Calculated properties

Within PBE, orthorhombic TbB$_{3}$O$_{6}$ (terbium metaborate) [Ibam, no. 72] is found to have a formation energy per atom of -2.74 eV/atom. Within r2SCAN, tetragonal LiFe$_{5}$Pd$_{2}$N$_{2}$ (lithium iron palladium nitride) [I4/mmm, no. 139] is found to have a formation energy per atom of -0.24 eV/atom. monoclinic NaFeO$_{2}$ (sodium ferrite) [P2$_{1}$/c, no. 14] was studied in r2SCAN+U, where its formation energy per atom equals -1.76 eV/atom. In experiments on Na2Fe2O4 (phase not stated), the formation enthalpy is -1330.5 kJ/mol (298 K). Within r2SCAN+rVV10, orthorhombic CsTlPb$_{2}$F$_{6}$ (cesium thallium lead fluoride) [Pmc2$_{1}$, no. 26] is found to have a formation energy per atom of -2.50 eV/atom. Within r2SCAN, NiCoO2 [P4/mmm] is found to have a formation energy per atom of -1.11 eV/atom. Within r2SCAN, Mg2AlB2 [P-6m2] is found to have a formation energy per atom of -0.08 eV/atom. trigonal Re$_{2}$Ni$_{3}$Ge (rhenium nickel germanide) [P$\bar{3}$m1, no. 164] was studied in r2SCAN, where its formation energy per atom equals 0.04 eV/atom. Within r2SCAN+U, Li4Fe3MoO8 [C222] is found to have a formation energy per atom of -1.96 eV/atom. RbOH [Ima2] was studied in r2SCAN, where its formation energy per atom equals -1.38 eV/atom. Measurements on RbOH (orthorhombic) find a formation enthalpy of -413 kJ/mol (298 K). tetragonal TaLiO$_{2}$F$_{2}$ [I$\bar{4}$m2, no. 119] was studied in r2SCAN+rVV10, where its formation energy per atom equals -3.23 eV/atom. monoclinic NaB$_{3}$CN$_{2}$ [Pm, no. 6] (spin-paired calculation) was studied in r2SCAN, where its formation energy per atom equals -0.85 eV/atom. triclinic Fe$_{3}$Li$_{3}$Te$_{2}$O$_{12}$ [P1, no. 1] was studied in r2SCAN, where its formation energy per atom equals -1.60 eV/atom. Fe6Ge2B [P-62m] was studied in r2SCAN, where its formation energy per atom equals -0.10 eV/atom. Within r2SCAN, orthorhombic NaScSe$_{2}$ (sodium scandium selenide) [Cmmm, no. 65] is found to have a formation energy per atom of -1.81 eV/atom. Within r2SCAN, Sr2Fe3O6Cl [P21] is found to have a formation energy per atom of -2.21 eV/atom. Within PBE, orthorhombic intermetallic Gd$_{6}$Co$_{2}$Sn [Immm, no. 71] is found to have a formation energy per atom of -0.31 eV/atom. tetragonal ThPdPtGe$_{2}$ (thorium palladium platinum germanide) [P4/nmm, no. 129] was studied in PBE, where its formation energy per atom equals -0.89 eV/atom. Within r2SCAN+rVV10, CuSiO2F2 [P21/m] is found to have a formation energy per atom of -2.38 eV/atom. Within r2SCAN, KCO [I4/mmm] is found to have a formation energy per atom of -0.93 eV/atom. Within r2SCAN, orthorhombic MnAl$_{5}$P$_{6}$O$_{24}$ [F222, no. 22] is found to have a formation energy per atom of -2.72 eV/atom. tetragonal Ba$_{5}$O$_{9}$ [I4mm, no. 107] was studied in r2SCAN, where its formation energy per atom equals -2.17 eV/atom. monoclinic CuBr$_{2}$ (copper dibromide) [P2$_{1}$/c, no. 14] was studied in r2SCAN+rVV10, where its formation energy per atom equals -0.40 eV/atom. As measured, CuBr2 (C2/m) has a formation enthalpy of -33.8 kcal/mol (298 K). Within r2SCAN+rVV10, B2O3 [C2] is found to have a formation energy per atom of -2.55 eV/atom. As measured, B2O3 (hexagonal, P3121) has a formation enthalpy of -1273.5 kJ/mol (298 K). HfZr2I6 [C2/m] was studied in r2SCAN+rVV10, where its formation energy per atom equals -0.98 eV/atom.